Within r2SCAN, the (100) surface of Pd5Tl3 [Pbcm, no. 57] is found to have an E_vac − EF of 4.43 eV.